PtBaBr5 (C2/c, No. 15) was studied in r2SCAN+rVV10, where its mean Bader charge (Ba) equals 1.60 e, its mean Bader charge (Pt) equals 0.51 e and its mean Bader charge (Br) equals -0.42 e.